formula, system, method, remark, result
"substrate-free Hf0.5Zr0.5O2 film with a thickness of 5 cation layers, cut parallel to the (111) plane of the polar Pca21 crystal", "polar axis c, Hf and Zr in alternate planes, with 1 × (O replaced by N on the positive face and H⁺ added on the negative face) per 45 Å² cell", r2SCAN+rVV10, not checked against measurements; sensitive to the arrangement of H; the k-mesh can miss a band edge, ionization energy (IE) of the surface toward which the polarization points 6.63 eV; IE of the P⁻ face 5.92 eV; E_ea (positively polarised face) 2.60 eV; electron affinity χ of the negatively poled surface 1.89 eV; calculated E_gap (counting any surface states) 4.03 eV
T-phase (P42/nmc) ZrO2 (110) film with 2 layers of metal ions and vacuum on both sides, "3.6 x 3.6 x 5.2 Å reference cell for hkl, uncovered surfaces, symmetry kept fixed", r2SCAN+rVV10, not checked against measurements; keeps its phase only while its symmetry is held; the k-mesh can miss a band edge, average ionization potential of the two surfaces 6.06 eV; EA (average of both surfaces) 3.54 eV; calculated E_gap (counting any surface states) 2.52 eV
"slab model of the monoclinic HfO2 (110) surface (P21/c, free-standing, 4 cation layers)", adsorbate-free, HSE06 on r2SCAN+rVV10 geometries, this method missed its lab check; the k-mesh can miss a band edge, mean bulk-based ionization potential (IP) of the top and bottom surfaces 6.92 eV
"brookite TiO2(001) (Pbca, free-standing slab, 6 cation layers)", "indexed with a = 9.2 Å, b = 5.4 Å, c = 5.1 Å, 2 × (O → 2 F) per 50 Å² surface cell on each side", one-shot HSE06 on r2SCAN+rVV10 orbitals and geometries, not checked against measurements; the k-mesh can miss a band edge, ionisation potential referenced to the higher of the two faces' vacuum levels 8.91 eV; surface ionization potential on the side where the vacuum level lies lower 8.65 eV
(100)-cut slab of θ-Al2O3 (C2/m) with 6 cationic layers and vacuum on both sides, "2×1 slab with HF adsorbed on both sides, 2 per 33 Å² on each, indexed to a 11.8 × 2.9 × 5.6 Å cell", r2SCAN+rVV10, the same calculation in HSE06 missed its lab check; sensitive to the arrangement of H; the k-mesh can miss a band edge, mean bulk-based ionization potential (IP) of the top and bottom surfaces 7.09 eV
a free-standing (010) film of 9 cation layers cut from β (C2/m) Ga2O3, "indexed on a 12.2 × 3.0 × 5.8 Å cell, bare", one-shot HSE06 on r2SCAN+rVV10 orbitals and geometries, not checked against measurements; the k-mesh can miss a band edge, average ionization potential of the two surfaces 7.62 eV; EA (average of both surfaces) 4.55 eV; calculated E_gap (counting any surface states) 3.07 eV
a free-standing (11-20) film of 10 cation layers cut from wurtzite (P63mc) AlN, with 3 HF taken up on each face per 27 Å² cell, one-shot HSE06 on r2SCAN+rVV10 orbitals and geometries, not checked against measurements; sensitive to the arrangement of H; the k-mesh can miss a band edge, average ionization potential of the two surfaces 7.76 eV; EA (average of both surfaces) 1.92 eV; calculated E_gap (counting any surface states) 5.85 eV
freestanding rutile-type GeO2 (P42/mnm) nanosheet with (110) faces and a thickness of 2 cation layers, adsorbate-free, one-shot HSE06 on r2SCAN+rVV10 orbitals and geometries, not checked against measurements; the k-mesh can miss a band edge, average ionization potential of the two surfaces 9.35 eV; EA (average of both surfaces) 5.64 eV; calculated E_gap (counting any surface states) 3.71 eV
a free-standing (01-11) film of 6 cation layers cut from hexagonal (P-3m1) La2O3, "indexed on a 3.9 × 3.9 × 6.1 Å cell, 2×1 cell, with 3 × (O replaced by NH) on each face per 55 Å² cell", r2SCAN+rVV10, the same calculation in HSE06 missed its lab check; sensitive to the arrangement of H; the k-mesh can miss a band edge, mean bulk-based ionization potential (IP) of the top and bottom surfaces 5.19 eV
"slab model of the monoclinic HfO2 (-111) surface (P21/c, free-standing, 6 cation layers)", "bare, doped with 1 Al for Hf and 1 F for O per 44 Å² cell, dopants in the outermost cation layer", r2SCAN+rVV10, not checked against measurements; the k-mesh can miss a band edge, ionization energy of the surface near the dopants 6.77 eV; ionisation energy of the far face 6.84 eV; electron affinity of the surface near the dopants 2.58 eV; surface electron affinity on the side of the slab furthest from the dopant atoms 2.65 eV; calculated E_gap (counting any surface states) 4.19 eV